{"formula": "4H-SiC", "sg": "P63mc", "case": "Ca on C's site, 4H polytype, hexagonal (h) C site, charge +2, Ca relaxed off the site", "xc": "r2SCAN", "remark": "rough, as its electronic state depends on the k-points", "distance from Ca to Si (the 3rd nearest Si among the neighbors of Ca and of its starting site) [Å]": 2.68, "stretching force constant between Ca and Si (the 3rd nearest Si among the neighbors of Ca and of its starting site) [eV/Å²]": 6.7, "distance from Ca to Si (the 4th nearest Si among the neighbors of Ca and of its starting site) [Å]": 2.77, "stretching force constant between Ca and Si (the 4th nearest Si among the neighbors of Ca and of its starting site) [eV/Å²]": 5.4}